DFT results

Calculations on the reaction Hf(OtBu)4 → C16H35HfO4* + H* (by C-H scission; Hf(OtBu)4 = tetrakis(tert-butoxo)hafnium) at a full inhibitor layer of pyridine (bound by pyridine → C5H4N* + ½ H2; 4.7 per nm²), less one molecule per cell, on clean (110) facet of W (lateral cell area 1.48 nm², under 10 Pa of gas) with transition-state theory on r2SCAN+rVV10 (remark: not checked against measurements; assumes that the H is carried off; the inhibitors move aside, over an unknown barrier; with estimated vibrations) yield a log10 of the net turnover frequency in s⁻¹ at 150 °C, neglecting competing reactions of -5.6, a log10 of the net turnover frequency in s⁻¹ at 250 °C, neglecting competing reactions of -5.9 and a log10 of the net turnover frequency in s⁻¹ at 350 °C, neglecting competing reactions of -6.1.

With transition-state theory on rev-vdW-DF2//r2SCAN+rVV10, we obtain for the reaction N-H* + Ru(EtCp)2 → N-Ru(EtCp)* + EtCpH (Ru(EtCp)2 = bis(ethylcyclopentadienyl)ruthenium) at a full inhibitor layer of acetic acid (bound by AcOH + NH2* → C2H3O2* + NH3; 4.3 per nm²) on amorphous Si$_{3}$N$_{4}$ with 4.3×10¹⁴ cm⁻² NH$_{2}$ and 4.3×10¹⁴ cm⁻² NH (lateral cell area 1.16 nm², under 10 Pa of gas) (remark: not checked against measurements; a spectator ligand has slipped on or left its metal; its edge-sharing tetrahedra may be unusually reactive; one patch of a glass that a learned potential made; the slab has a lower form; with estimated vibrations) a log10 of the net turnover frequency in s⁻¹ at 150 °C, neglecting competing reactions of -28.0, a log10 of the net turnover frequency in s⁻¹ at 250 °C, neglecting competing reactions of -23.0 and a log10 of the net turnover frequency in s⁻¹ at 350 °C, neglecting competing reactions of -19.5.